Computed values

1. Cu3SnO4 [Cm], (110) surface, ending in half a plane of Cu over O: r2SCAN average surface formation energy 0.48 J/m^2, directionally averaged mean tensile surface stress f 0.0 N/m
2. AgCuAl₂O₄ [P6̄m2], Cu vacancy defect (Vac_Cu), in the growth environment that most promotes this defect: r2SCAN with HSE06 band edges defect formation energy at mid-gap 0.53 eV
3. Si, Cl in an interstitial position (Clᵢ): r2SCAN with HSE06 band edges (+/0) donor level above the valence band 1.12 eV, (+/0) donor level below the conduction band 0.03 eV
4. SrCa₂O₃ [P3̄m1], (213̄2) surface plane, outermost layer SrCa₂O₃, subsurface SrCa₂O₃: r2SCAN surface formation energy 1.10 J/m^2
5. Ti₈Al₄CO₃ [P3̄m1], (0001) surface plane, outermost layer a half layer of O, subsurface Ti, Al, Ti, O, Ti, Al and Ti: r2SCAN perpendicular relaxation of the outermost oxygen atoms away from the slab's central plane -0.26 Å
6. WFe₄Pt [F4̄3m], (1 1 0) surface plane, outermost layer WFe₂Pt, subsurface 2 Fe and, on the other side, outermost layer 2 Fe, subsurface WFe₂Pt: r2SCAN average surface formation energy 2.52 J/m^2, directionally averaged mean tensile surface stress f 2.4 N/m
7. V6Ga2C [I4/mmm]: r2SCAN volume per atom 12.8 Å³ per atom
8. CaF2 [Fm-3m], Na on Ca's site next to Na on Ca's site: HSE06 (+/0) donor level above the valence band 0.67 eV, (+/0) donor level below the conduction band 8.78 eV, (0/-) acceptor level above the valence band 1.31 eV, (0/-) acceptor level below the conduction band 8.14 eV, (-/2-) double acceptor level above the valence band 2.05 eV, (-/2-) double acceptor level below the conduction band 7.40 eV
9. Rh₂CrSn [I4/mmm], (1 0 1) surface plane, outermost layer a half layer of Cr, subsurface Rh: r2SCAN perpendicular relaxation of the outermost chromium atoms away from the slab's central plane -0.15 Å
10. TeSe₅ [C2], P dopant on a Se site (P_Se), Wyckoff 2b, (x, y, z) = (0, 0.95, 0.5): DD-RSH-CAM (+/-) transition level above the valence band 0.55 eV, (+/-) transition level below the conduction band 0.80 eV
11. CuCdGaS3 [Cm], (010) surface, ending in CuCdGaS3 over CuCdGaS3, from the bulk band edges: HSE06 conduction band minimum below the vacuum level 4.20 eV
12. MnSnGeO₆ [P4₂nm], (1 0 1) surface plane, outermost layer O, subsurface MnO and, on the other side, outermost layer O, subsurface GeO: r2SCAN+U average surface formation energy 1.35 J/m^2, E_SS − E_V (filled surface states) 0.70 eV, directionally averaged mean tensile surface stress f -1.5 N/m
13. GaAl7N8 [Cm], Mg on Al's site, site 2a at 0.09 0 0.67: r2SCAN with HSE06 band edges (remark: further charges may be stable) (0/-) acceptor level above the valence band 1.03 eV, (0/-) acceptor level below the conduction band 4.20 eV
14. Ba2LaSbO6 [C2/m], Ba and La on each other's sites, charge: 0: r2SCAN energy cost of swapping two nearby atoms 1.85 eV
15. beta-Ga₂O₃, pair made of a Hf dopant on a Ga site and the O self-interstitial (Hf_Ga–Oᵢ): HSE06 complex binding energy for Hf_Ga (q = +1) + Oᵢ (q = +1) ⇌ (Hf_Ga–Oᵢ) (q = +2) (positive if bound) -0.18 eV, complex binding energy for Hf_Ga (q = +1) + Oᵢ (q = 0) ⇌ (Hf_Ga–Oᵢ) (q = +1) (positive if bound) 0.39 eV, complex binding energy for Hf_Ga (q = +1) + Oᵢ (q = -2) ⇌ (Hf_Ga–Oᵢ) (q = -1) (positive if bound) 2.10 eV
16. ErCuS₂ [Pnma], Er self-interstitial (Erᵢ): r2SCAN with HSE06 band edges (remark: 4f levels left out) (3+/2+) triple donor level above the valence band 1.71 eV, (3+/2+) triple donor level below the conduction band 0.95 eV, (2+/+) double donor level above the valence band 2.08 eV, (2+/+) double donor level below the conduction band 0.58 eV, (+/0) donor level above the valence band 2.50 eV, (+/0) donor level below the conduction band 0.16 eV
17. Cu2CdSnTe3Se [I-42m], random alloy: r2SCAN+rVV10 average Cu–Te nearest-neighbor distance 2.57 Å, average Cu–Se nearest-neighbor distance 2.43 Å, average Cd–Te nearest-neighbor distance 2.82 Å, average Cd–Se nearest-neighbor distance 2.67 Å, average Sn–Te nearest-neighbor distance 2.78 Å, average Sn–Se nearest-neighbor distance 2.61 Å
18. tetragonal rutile SnO₂, pair made of an Al dopant on a Sn site and a Ta dopant on a Sn site (Al_Sn–Ta_Sn): PBE0 (+/0) donor level above the valence band 0.77 eV
19. orthorhombic perovskite YCoO₃, Co vacancy defect (Vac_Co): HSE06 (-/2-) double acceptor level above the valence band 0.39 eV, (-/2-) double acceptor level below the conduction band 2.77 eV, (2-/3-) triple acceptor level above the valence band 1.11 eV, (2-/3-) triple acceptor level below the conduction band 2.06 eV
20. Ge(SeO₃)₂ [P2₁/c], Sb dopant on a Ge site (Sb_Ge), in the growth environment that most promotes this defect: r2SCAN with HSE06 band edges charge-state +1 formation energy (E_F at the VB maximum) -2.72 eV, charge-state 0 formation energy (E_F at the VB maximum) 1.45 eV, charge-state -1 formation energy (E_F at the VB maximum) 5.08 eV
21. ordered LiTa₀.₅Nb₀.₅O₃ [R3], Nb-on-Ta antisite (Nb_Ta): HSE06 (remark: further charges may be stable) (4+/3+) transition level above the valence band 1.00 eV, (4+/3+) transition level below the conduction band 4.15 eV, (3+/2+) triple donor level above the valence band 1.00 eV, (3+/2+) triple donor level below the conduction band 4.15 eV, (2+/0) transition level above the valence band 1.00 eV, (2+/0) transition level below the conduction band 4.15 eV
22. In₂.₅Ga₄.₅Te₁₀ [R32], randomly substituted solid solution: r2SCAN+rVV10 volume per atom 33.3 Å³ per atom
23. CdGeN₂ [I4̄2d], O dopant on a N site (O_N): r2SCAN with HSE06 band edges (+/0) donor level above the valence band 2.01 eV, (+/0) donor level below the conduction band 0.02 eV
24. Hf₃Zn₃N [Fd3̄m], (1 1 1) surface plane, outermost layer 3 Zn (out of Zn₃N), subsurface Zn: r2SCAN workfunction 4.29 eV